PBEsol predicts that cubic Na3Bi (110) (10.8 Å film) has a surface formation energy of 0.4 J m⁻².